First-principles data

[r2SCAN meta-GGA] orthorhombic distrontium germanide: m_e* = 0.29 m_e
[r2SCAN+rVV10] TaRb₃PoSe₃ in R3m: m_e* = 1.30 m_e
[r2SCAN+U] W₂MgO₆ in Pmn2₁: m_e* = 1.70 m_e
[r2SCAN+rVV10] C4H4N4Cl2 in P21/c: m_e* = 2.90 m_e
[r2SCAN+rVV10] Ba₂KRbBr₆ in R3: m_e* = 0.43 m_e
[r2SCAN meta-GGA] PuTl₄O₅ in I4/m: m_e* = 5.80 m_e
[r2SCAN+rVV10] C₆H₁₂N₄OS in P1̄: m_e* = 6.10 m_e
[r2SCAN meta-GGA] CuLi₂SbS₄ in I4̄2m: m_e* = 0.51 m_e